Computed values

crystal, space group, case, method, remark, result, experimental value
tetragonal BaCdAsF (100) surface, "P4/nmm, No. 129", 8.8-Å-thick slab, PBEsol, -, computed smallest direct gap 0.957 eV, -
B6As, R-3m, "(0001) surface, 7.9 Å film", PBE, -, electron affinity 4.17 eV, -
monoclinic V₂WO₈, "P2, No. 3", -, PBEsol, doubtful: it relaxed to a cell whose proportions differ from the given one's by over 8%, mean electron effective mass 0.76 m_e, -
trigonal HfTaCr₄N₆, "P3m1, No. 156", "neutral Cr antisite on the Ta site (Cr(Ta)), 48-atom supercell", PBE, not the ground state, mean outward shift of the defect site's first shell of neighbours -0.051 Å; largest shift of a host atom 0.097 Å, -
orthorhombic ordered Sn₀.₂Ge₀.₈, "Imm2, No. 44", -, PBEsol, -, formation energy 0.03 eV/atom, -
alpha-GeTe, -, "Sb-on-Ge substitution (Sb(Ge)), x_Sb = 12.5%", PBE, -, lattice constant a 4.249 Å; lattice constant c 10.95 Å; mean distance from the doped site to its 3 nearest neighbours 3.058 Å; change in volume per atom 1.351 %, -
AlB2-type ZrB₂ (112̄0) surface, "P6/mmm, No. 191", 7.9-Å-thick slab, LDA, -, work function 4.18 eV, "ZrB2 (P6/mmm): work function 3.67 eV (extrapolated to 0 K; increases linearly with temperature, thermionic emission)"
monoclinic ordered Ge₀.₅Sn₁.₅SiN₄, "Pm, No. 6", -, r2SCAN, doubtful: it includes the strain energy of another functional's geometry, formation energy -0.30 eV/atom, -
orthorhombic ordered PdGe₀.₅Si₀.₅ (100) surface, "Pmn2₁, No. 31", 5.2-Å-thick slab, PBEsol, -, mean distance to the nearest neighbour 2.409 Å; distance between the film's outermost nuclei 3.311 Å; shortest distance between two atoms 2.368 Å, -
tetragonal Ag₂InSn, "P4/mmm, No. 123", -, PET-OMAD-S (machine-learned potential), -, formation energy 0.02 eV/atom, -
hexagonal MoRu₃ (0001) surface, "P6₃/mmc, No. 194", 6.5-Å-thick slab, PBEsol, -, density of states within about 0.2 eV of the Fermi level 1.061 states/eV per atom, -
orthorhombic PtSn₄ (001) surface, "Ccce, No. 68", 6.5-Å-thick slab, PET-OMAD-S (machine-learned potential), -, surface energy 0.76 J/m2, -
Janus SnSSe, -, "isolated sheet, 3-layer", PBE+D3(BJ), -, computed smallest direct gap 1.021 eV, -
orthorhombic SnO, "Pmn2₁, No. 31", "isolated sheet, 4-layer", PBE+D3(BJ), -, electron affinity 3.36 eV, "SnO (P4/nmm): electron affinity 3.8 eV (printed film about 4 nm thick, UPS)"
CsCl-type YCu, -, -, PBEsol, -, volume 20.1 Å³/atom, -
NaLiSe, F-43m, "(110) surface, 4.6 Å film", PBEsol, "doubtful: the cells may differ in a second way, such as a distortion that only some of them made, so their differences needn't come from the stated change", computed band gap 2.40 eV, -